First-principles data

At the r2SCAN level, VMnCoGa (space group P-43m) shows a states at the Fermi level per eV per atom of its element (V 3d) of 0.74, a states at the Fermi level per eV per atom of its element (Mn 3d) of 0.66, a states at the Fermi level per eV per atom of its element (Co 3d) of 0.45, a states at the Fermi level per eV per atom of its element (Ga 4s) of 0.007 and a states at the Fermi level per eV per atom of its element (Ga 4p) of 0.10.
At the r2SCAN level, CaIr₂TaTi (space group No. 119) shows a states at the Fermi level per eV per atom of its element (Ca 3d) of 0.33, a states at the Fermi level per eV per atom of its element (Ti 3d) of 0.91, a states at the Fermi level per eV per atom of its element (Ta 5d) of 0.83 and a states at the Fermi level per eV per atom of its element (Ir 5d) of 0.21.
At the r2SCAN level, AuGaLa₂Rh (space group No. 11) shows a states at the Fermi level per eV per atom of its element (La 5d) of 0.87, a states at the Fermi level per eV per atom of its element (La 4f) of 0.11, a states at the Fermi level per eV per atom of its element (Rh 4d) of 0.34, a states at the Fermi level per eV per atom of its element (Au 5d) of 0.078, a states at the Fermi level per eV per atom of its element (Ga 4s) of 0.044 and a states at the Fermi level per eV per atom of its element (Ga 4p) of 0.77.
At the r2SCAN level, Al₂CNZr₄ (space group No. 164) shows a states at the Fermi level per eV per atom of its element (Zr 4d) of 0.68, a states at the Fermi level per eV per atom of its element (Al 3p) of 0.18, a states at the Fermi level per eV per atom of its element (C 2p) of 0.046 and a states at the Fermi level per eV per atom of its element (N 2p) of 0.034.
According to r²SCAN+rVV10, Bi₂Cs₂Gd₂S (space group No. 139) has a states at the Fermi level per eV per atom of its element (Gd 5d) of 0.13, a states at the Fermi level per eV per atom of its element (Gd 4f) of 0.004, a states at the Fermi level per eV per atom of its element (Bi 6s) of 0.006, a states at the Fermi level per eV per atom of its element (Bi 6p) of 0.59 and a states at the Fermi level per eV per atom of its element (S 3p) of 0.045.
At the r2SCAN level, RhSi₃Tb (space group No. 107) shows a states at the Fermi level per eV per atom of its element (Tb 5d) of 0.29, a states at the Fermi level per eV per atom of its element (Rh 4d) of 0.26 and a states at the Fermi level per eV per atom of its element (Si 3p) of 0.21.
At the r2SCAN level, Ca2MgTaO6 (space group P21/c) shows a states at the Fermi level per eV per atom of its element (Ca 3d) of 0.059, a states at the Fermi level per eV per atom of its element (Ta 5d) of 0.021 and a states at the Fermi level per eV per atom of its element (O 2p) of 0.94.
At the r2SCAN level, Co₃PdRh (space group No. 63) shows a states at the Fermi level per eV per atom of its element (Co 3d) of 0.80, a states at the Fermi level per eV per atom of its element (Rh 4d) of 0.43 and a states at the Fermi level per eV per atom of its element (Pd 4d) of 0.41.
At the r2SCAN level, CuPd₅Ti₄ (space group No. 123) shows a states at the Fermi level per eV per atom of its element (Ti 3d) of 0.93, a states at the Fermi level per eV per atom of its element (Pd 4d) of 0.19 and a states at the Fermi level per eV per atom of its element (Cu 3d) of 0.056.
At the r2SCAN level, Zr2Mn3Ru (space group P63/mmc) shows a states at the Fermi level per eV per atom of its element (Zr 4d) of 1.06, a states at the Fermi level per eV per atom of its element (Mn 3d) of 0.67 and a states at the Fermi level per eV per atom of its element (Ru 4d) of 0.48.
According to r2SCAN, In₁₂NiSc₄ (space group No. 229) has a states at the Fermi level per eV per atom of its element (Sc 3d) of 0.64, a states at the Fermi level per eV per atom of its element (Ni 3d) of 0.28, a states at the Fermi level per eV per atom of its element (In 5s) of 0.060 and a states at the Fermi level per eV per atom of its element (In 5p) of 0.14.
At the r2SCAN level, CuInPtTi (space group No. 216) shows a states at the Fermi level per eV per atom of its element (Ti 3d) of 0.96, a states at the Fermi level per eV per atom of its element (Pt 5d) of 0.17, a states at the Fermi level per eV per atom of its element (Cu 3d) of 0.14, a states at the Fermi level per eV per atom of its element (In 5s) of 0.009 and a states at the Fermi level per eV per atom of its element (In 5p) of 0.19.
At the r2SCAN level, PtCu2Zn (space group I-4m2) shows a states at the Fermi level per eV per atom of its element (Pt 5d) of 0.19, a states at the Fermi level per eV per atom of its element (Cu 3d) of 0.089 and a states at the Fermi level per eV per atom of its element (Zn 3d) of 0.008.
According to r2SCAN, Fe₃Ni₃Si₂ (space group No. 47) has a states at the Fermi level per eV per atom of its element (Fe 3d) of 0.68, a states at the Fermi level per eV per atom of its element (Ni 3d) of 0.56 and a states at the Fermi level per eV per atom of its element (Si 3p) of 0.18.
At the r2SCAN level, Fe4AuAl5 (space group P4/mmm) shows a states at the Fermi level per eV per atom of its element (Fe 3d) of 0.72, a states at the Fermi level per eV per atom of its element (Au 5d) of 0.057 and a states at the Fermi level per eV per atom of its element (Al 3p) of 0.14.
According to r2SCAN, BaPt2In3 (space group C2/m) has a states at the Fermi level per eV per atom of its element (Ba 5d) of 0.38, a states at the Fermi level per eV per atom of its element (Pt 5d) of 0.21, a states at the Fermi level per eV per atom of its element (In 5s) of 0.057 and a states at the Fermi level per eV per atom of its element (In 5p) of 0.37.